Computed values

Calculations on the point defect Hg$_{\mathrm{Al}}$ (site 6 of 6) in ordered AlAs$_{0.875}$Sb$_{0.125}$ (Pmm2, #25) (on 1 of 16 sublattice sites) with HSE06 hybrid DFT yield a theoretical largest E$_{g}$ near the Fermi energy of 1.269 eV and a theoretical E$_{LUMO}$ − E$_{HOMO}$ of 0.000 eV. With HSE06 hybrid DFT, we obtain for the neutral point defect V$_{\mathrm{O}}$ (next to 1 P) in SrBPO$_{5}$ (strontium borophosphate) (P3$_{1}$21, #152) (24-atom supercell) a theoretical largest E$_{g}$ near the Fermi energy of 6.163 eV and a theoretical E$_{LUMO}$ − E$_{HOMO}$ of 6.163 eV. With HSE06 hybrid DFT, we obtain for the neutral point defect As$_{\mathrm{Ga}}$ (next to 2 As and 2 Sb) in Ga$_{2}$Al$_{6}$As$_{5}$Sb$_{3}$ (Cm, #8) (32-atom supercell) (remark: doubtful) a theoretical largest E$_{g}$ near the Fermi energy of 0.251 eV. With HSE06 hybrid DFT, we obtain for the neutral point defect V$_{\mathrm{Ge}}$ (site 5 of 5) in ordered GeSe$_{0.4}$Te$_{0.6}$ (Cm, #8) (30-atom supercell) (remark: doubtful: the k-mesh, or the interpolation on it, may be too coarse) a theoretical largest E$_{g}$ near the Fermi energy of 0.743 eV.